DFT results

Within optB88-vdW, a neutral Te interstitial in La8PtAs3Te4 (space group R-3m) (32-atom cell, from the pure elements) (remark: doubtful: it includes the strain energy of another functional's geometry) is found to have a formation enthalpy of -0.56 eV.
Within LDA, Te_{Hf}⁰ (3-fold site) in trigonal Hf₃S₄Te₂ (space group P3̄m1, no. 164) (relative to the pure elements, supercell of 36 atoms) (remark: doubtful: it includes the strain energy of another functional's geometry) is found to have a formation enthalpy of 3.99 eV.
Within GGA-PBEsol, a neutral K interstitial in KICl2 (space group C2/c) (32-atom cell, from the pure elements) is found to have a formation enthalpy of -1.67 eV.
V_{Ta}⁰ in orthorhombic Pt₂Ta (space group Immm, no. 71) (27-atom supercell, Ta-rich conditions) was studied in TM (remark: doubtful: it includes the strain energy of another functional's geometry), where its formation enthalpy equals 4.07 eV.
A neutral Ta-on-Hf antisite in Hf2TaNb3C6 (space group P-3m1) (36-atom cell, from the pure elements) was studied in rev-vdW-DF2 (remark: doubtful: it includes the strain energy of another functional's geometry), where its formation enthalpy equals 0.86 eV.
V_{O}⁰ (next to 1 Fe) in orthorhombic FeRuSr₄O₈ (space group Cmmm, no. 65) (relative to the pure elements, supercell of 28 atoms) was studied in GGA-PBEsol (remark: doubtful), where its formation enthalpy equals 3.18 eV.
Si_{Ge}⁰ in monoclinic GeSi₅ (space group P2/c, no. 13) (48-atom supercell, Ge-rich conditions) was studied in rev-vdW-DF2 (remark: doubtful: it includes the strain energy of another functional's geometry), where its formation enthalpy equals -0.11 eV.
Within HSE, V_{N}⁰ in triclinic ordered Cd₀.₅Hg₀.₅C₂N₂S₂ (space group P1, no. 1) (relative to the pure elements, supercell of 28 atoms) (remark: doubtful: it includes the strain energy of another functional's geometry) is found to have a formation enthalpy of 2.71 eV.
A neutral Au interstitial in Sr3Au4Al2 (space group C2/m) (27-atom cell, from the pure elements) was studied in PET-OMat-S (machine-learned potential), where its formation enthalpy equals 0.30 eV.
V_{P}⁰ (next to 4 Ga) in orthorhombic ordered Ga₀.₇₅Al₀.₂₅P (space group I2₁2₁2₁, no. 24) (relative to the pure elements, supercell of 32 atoms) was studied in LDA (remark: doubtful: it includes the strain energy of another functional's geometry), where its formation enthalpy equals 3.63 eV.
Within PET-OMAD-S (machine-learned potential), Rhᵢ⁰ in monoclinic RhBa₄O (space group P2/m, no. 10) (relative to the pure elements, supercell of 24 atoms) is found to have a formation enthalpy of 0.26 eV.
A neutral H interstitial in Zn3Se2Te (space group P3m1) (48-atom cell, from the pure elements) was studied in r2SCAN+D3(BJ) (remark: doubtful), where its formation enthalpy equals 2.08 eV.
Ir_{W}⁰ (site 2 of 2) in orthorhombic Rh₂IrW (space group Amm2, no. 38) (relative to the pure elements, supercell of 32 atoms) was studied in HSE (remark: doubtful: it includes the strain energy of another functional's geometry), where its formation enthalpy equals 2.07 eV.
Asᵢ⁰ in monoclinic ordered AlP₀.₈₇₅As₀.₁₂₅ (space group Pm, no. 6) (relative to the pure elements, supercell of 32 atoms) was studied in r²SCAN, where its formation enthalpy equals 4.41 eV.
La_{Cu}⁰ in monoclinic Ga₂Cu₂LaMg (space group C2/m, no. 12) (relative to the pure elements, supercell of 24 atoms) was studied in PET-MAD-S 1.6 (machine-learned potential), where its formation enthalpy equals 1.42 eV.
V_{Ir}⁰ in hexagonal In₂PdIrMg₄ (space group P6̄m2, no. 187) (relative to the pure elements, supercell of 32 atoms) was studied in PET-OMat-S (machine-learned potential), where its formation enthalpy equals 1.58 eV.
Within HSE, V_{Cu}⁰ in tetragonal AlCuSc₂ (space group P4/mmm, no. 123) (relative to the pure elements, supercell of 32 atoms) (remark: doubtful: it includes the strain energy of another functional's geometry) is found to have a formation enthalpy of 1.25 eV.
Within TM, V_{C}⁰ in hexagonal ZrHfCGe (space group P6̄m2, no. 187) (relative to the pure elements, supercell of 32 atoms) (remark: doubtful: it includes the strain energy of another functional's geometry) is found to have a formation enthalpy of 3.29 eV.
A neutral Cu vacancy (site 9 of 10) in AgCu19 (space group P-1) (40-atom cell, Ag-rich) was studied in PET-MAD-S 1.6 (machine-learned potential), where its formation enthalpy equals 1.26 eV.
A neutral Sn interstitial in CuIn2Sn2 (space group C2/c) (30-atom cell, from the pure elements) was studied in rev-vdW-DF2 (remark: doubtful: it includes the strain energy of another functional's geometry), where its formation enthalpy equals 1.95 eV.
A neutral O interstitial in CaSnBr4 (space group C2/m) (36-atom cell, from the pure elements) was studied in MACE-MPA-0 (machine-learned potential) (remark: doubtful: it includes the strain energy of another functional's geometry), where its formation enthalpy equals -0.11 eV.
Al_{Sb}⁰ (site 5 of 7) in orthorhombic Al₂Ga₃In₂Sb₇ (space group Imm2, no. 44) (relative to the pure elements, supercell of 28 atoms) was studied in r²SCAN (remark: doubtful), where its formation enthalpy equals 1.75 eV.
A neutral P vacancy (site 1 of 2) in K2P3 (space group Fddd) (40-atom cell, K-rich) was studied in r2SCAN+D4, where its formation enthalpy equals 0.49 eV.
Hᵢ⁰ in cubic AgPt₄Ca (space group F4̄3m, no. 216) (relative to the pure elements, supercell of 24 atoms) was studied in SCAN (remark: doubtful: it includes the strain energy of another functional's geometry), where its formation enthalpy equals 0.20 eV.
A neutral Na vacancy (site 1 of 2) in Na2NiPbO4 (space group P2/m) (32-atom cell, from the pure elements) was studied in HSE (remark: doubtful: it includes the strain energy of another functional's geometry), where its formation enthalpy equals 3.76 eV.
Pd_{Mg}⁰ in orthorhombic AgPdPtMg (space group Pmmm, no. 47) (relative to the pure elements, supercell of 32 atoms) was studied in HSE (remark: doubtful: it includes the strain energy of another functional's geometry), where its formation enthalpy equals 2.06 eV.
V_{Ag}⁰ (site 1 of 2) in tetragonal AlMnAg₂S₄ (space group I4̄, no. 82) (relative to the pure elements, supercell of 32 atoms) was studied in r²SCAN, where its formation enthalpy equals 1.30 eV.
V_{K}⁰ in tetragonal K₂TeI₄ (space group I4/mmm, no. 139) (relative to the pure elements, supercell of 28 atoms) was studied in PBEsol+D3, where its formation enthalpy equals 3.76 eV.
Within mBEEF, a neutral Sb vacancy (site 2 of 6) in In7GaSb8 (space group Pmm2) (32-atom cell, from the pure elements) (remark: doubtful: it includes the strain energy of another functional's geometry) is found to have a formation enthalpy of 2.48 eV.
A neutral Si vacancy in Cu2FeSiSe4 (space group Fmm2) (32-atom cell, from the pure elements) was studied in PET-OMat-S (machine-learned potential), where its formation enthalpy equals 1.27 eV.
A neutral Si-on-Ru antisite (14-fold site) in Ru5Si3 (space group P63/mcm) (32-atom cell, Ru-rich) was studied in r²SCAN, where its formation enthalpy equals 1.80 eV.
Within GGA-PBEsol, V_{Ni}⁰ (next to 6 Ir and 6 Ni) in tetragonal Ni₅Ir₄ (space group I4/mmm, no. 139) (27-atom supercell, Ni-rich conditions) is found to have a formation enthalpy of 1.74 eV.